Computed values

## Ge4Si (C2/m)
HSE06@PBE results
theoretical band gap: 0.88 eV
experiment: Ge0.8Si0.2 (alloy, Fd-3m): band gap 0.86 eV (single crystal)